DFT results

Crystal, System, Method, Remark, Surface stress along the 4.99 Å cell edge (tensile positive) [N/m], Tension-positive surface stress at right angles to the cell's 4.99 Å side [N/m], Unsigned shear surface stress along the cell's 4.99 Å side [N/m]
"isolated slab of 7 cation layers cleaved from bulk α-Ga2O3 (corundum, R-3c) along the (10-10) plane", "indexed on a 5.0 × 5.0 × 13.4 Å cell, bare", r2SCAN+rVV10, not checked against measurements, 1.62, 1.34, 0.00